Calculated properties

With LAK on r2SCAN geometries, we obtain for an O atom (bonded to 3 Zn; to 1 In and 3 Zn without the defect; 2.10 Å from the defect) at interstitial H (charge +1; as a hydroxyl; nearest metals Zn at 2.4 Å, In at 2.7 Å, In at 2.9 Å, Zn at 2.9 Å and In at 2.9 Å) in amorphous-phase InGaZnO4 (remark: such values missed their lab check; a learned potential made the glass; includes a lasting rearrangement of the glass) a quadrupole coupling C_Q of ¹⁷O of 2.31 MHz.